With r2SCAN+rVV10, we obtain for Fr2PoBr6 (Fm-3m) a valence-band separation E_v1 − E_v2 of 0.08 eV.

With r2SCAN+rVV10, we obtain for C15H21NO3 (P21) a nitrogen electric field gradient (V_zz) of -11.3 ×10²¹ V/m², a N quadrupolar asymmetry parameter η_Q of 0.03, a magnitude of C_Q(N) of 5.59 MHz and a highest ν_NQR(N) of 4.24 MHz.

With DFT (r2SCAN), we obtain for Na2LiP3O9·4H2O (P-1) a shortest H–O bond length of 0.97 Å, a shortest P–O bond length of 1.48 Å, a shortest Li–O bond length of 1.88 Å and a shortest Na–O bond length of 2.32 Å.

Calculations on Ac2O3 (P-3m1) with DFT (r2SCAN) yield an in-plane (ab) electron effective mass of 0.32 mₑ and an electron mass parallel to the c-axis of 0.38 mₑ.

Calculations on AgTe2S4 (C2/m) with r2SCAN+rVV10 yield a silver electric field gradient (V_zz) of 16.6 ×10²¹ V/m² and an Ag quadrupolar asymmetry parameter η_Q of 0.60.

Calculations on ordered Ba0.2Ca0.8Pd (P4/mmm) with DFT (r2SCAN) yield a barium electric field gradient (V_zz) of -11.2 ×10²¹ V/m², a Ba quadrupolar asymmetry parameter η_Q of 0.00, a magnitude of C_Q(Ba) of 63.7 MHz and a highest ν_NQR(Ba) of 31.9 MHz.

With DFT (r2SCAN), we obtain for Ca3Au7Ge4 (C2/m) an enthalpy of formation of -0.5 eV atom⁻¹.

Calculations on MnCoZnGa (I-42m) with DFT (r2SCAN) yield a d ln M/d ln V of 0.91 and a modulus of hydrostatic compression of 123 GPa.

Calculations on Tl3DyAc2Te6 (C2/m) with hybrid DFT (HSE06) (remark: 4f levels left out) yield a calculated smallest direct band-gap energy E_g,dir of 2.01 eV, a calculated band gap with SOC of 1.34 eV and a calculated lowest direct bandgap including spin-orbit interaction of 1.80 eV.

With DFT (r2SCAN), we obtain for Ca2MgAl (Fm-3m) a reflectance at 450 nm of 66 %, a reflectance at 550 nm of 63 %, a reflectance at 633 nm of 55 % and a reflectance at 650 nm of 55 %.

Calculations on SrSnO3 (Cmcm) with DFT (r2SCAN) yield a m_e*[100] of 0.28 mₑ, a b-axis electron effective mass of 0.37 mₑ and an electron mass parallel to the c-axis of 0.41 mₑ.

Calculations on Mg2VPd9 (P4/mmm) with DFT (r2SCAN) yield a (ρλ)_max (worst transport axis) of 27.1 ×10⁻¹⁶ Ω m².

With r2SCAN shifted to the HSE06 gap, we obtain for Na2Cr2SnS6 (C2/m) a static refractive index n(0) of 2.53, an ion-clamped dielectric constant of 6.42, a real refractive index (589 nm) of 2.77, a birefringence Δn at long wavelengths of 0.314, a 589 nm birefringence of 0.455 and a V_d of 6.8.

With r2SCAN + SOC, we obtain for Ba2ZrO4 (Pbam) a VB spin splitting of 0.00 meV, a VB spin-splitting coefficient α of 0.00 eV Å, a SOC-induced conduction-band spin splitting of 0.00 meV and a SOC-induced spin-splitting parameter α (conduction band) of 0.00 eV Å.

With DFT (r2SCAN), we obtain for NpB6 (Pm-3m) a calculated band gap with SOC of 0.00 eV.

With r2SCAN+rVV10, we obtain for Bi2VSe4 (C2/m) a volume per atom of 26 A^3/atom.

With DFT (r2SCAN), we obtain for ordered In0.25Ga1.75O3 (P-1) an elastic constant C11 of 268 GPa, an elastic constant C12 of 108 GPa, an elastic constant C13 of 141 GPa, an elastic constant C22 of 278 GPa, an elastic constant C23 of 140 GPa and an elastic constant C33 of 255 GPa.

Calculations on NiIr4 (R-3m) with DFT (r2SCAN) yield a 3d orbital population per Ni atom (occupied states) of 8.7, a centroid of the occupied Ni 3d PDOS (E_F = 0) of -2.08 eV, a 5d orbital population per Ir atom (occupied states) of 7.9 and a centroid of the occupied Ir 5d PDOS (E_F = 0) of -3.94 eV.

Calculations on Ca4PtZn3 (Pmm2) with DFT (r2SCAN) yield a (ρλ)_max (worst transport axis) of 29.2 ×10⁻¹⁶ Ω m².

With r2SCAN+rVV10 shifted to the HSE06 gap, we obtain for PaS2Br2 (C2/m) a calculated onset–gap separation (E_onset − E_gap) of 0.03 eV, a threshold energy for direct absorption of 10 per micrometer of 2.14 eV and a photovoltaic efficiency limit of a 0.5 μm film from direct optical transitions of 24.4 %.

Calculations on BaSr2CaCu (P4/mmm) with DFT (r2SCAN) yield an enthalpy of formation of 0.0 eV atom⁻¹.

With DFT (r2SCAN), we obtain for Mg2Ga2Sn (P4/mbm) a 5p orbital population per Sn atom (occupied states) of 2.7 and a centroid of the occupied Sn 5p PDOS (E_F = 0) of -3.22 eV.

With DFT (r2SCAN), we obtain for VSnSb (Fmmm) a 5s orbital population per Sb atom (occupied states) of 1.7, a centroid of the occupied Sb 5s PDOS (E_F = 0) of -9.73 eV, a 5p orbital population per Sb atom (occupied states) of 3.3 and a centroid of the occupied Sb 5p PDOS (E_F = 0) of -3.66 eV.

Calculations on double perovskite Ca2CrMoO6 with r2SCAN+U yield a K_0 of 182 GPa.